Computed values

* short-circuited Ir(111)/Hf0.5Zr0.5O2(111)/Ir(111) capacitor with the film in the ferroelectric Pca2_1 phase, 10 cation planes thick, ordered alloy, fcc Ir strained to fit the film, abrupt single-domain model, polarization counted from cubic fluorite: LDA on r2SCAN+rVV10 geometries (remark: the same calculation in r2SCAN+rVV10 missed its lab check; includes any change in the interface's bonding) switching-induced shift of the electron injection barrier (P away from minus toward the electrode) -0.13 eV
* a shorted capacitor of polar (Pca21) Hf0.5Zr0.5O2 (001) between W(110) electrodes, 8 cation planes thick, ordered alloy, bcc W strained to fit the film, single domain, polarization counted from cubic fluorite, with Ge in place of all the outermost cations at its top interface, at the top electrode: r2SCAN+rVV10 (remark: this method missed its lab check; an interface reacted; includes any change in the interface's bonding) switching-induced shift of the electron injection barrier (P away from minus toward the electrode) 1.37 eV, λ_eff 0.124 angstrom
* a shorted capacitor of polar (Pca21) Hf0.5Zr0.5O2 (001) between Ti-ended TiN(111) electrodes, 8 cation planes thick, ordered alloy, rock-salt TiN strained to fit the film, abrupt single-domain model, polarization counted from cubic fluorite, with Ta in place of the metal of the electrode's first plane at its top interface, at the top electrode: LDA on r2SCAN+rVV10 geometries (remark: the same calculation in r2SCAN+rVV10 missed its lab check; includes any change in the interface's bonding) switching-induced shift of the electron injection barrier (P away from minus toward the electrode) -0.28 eV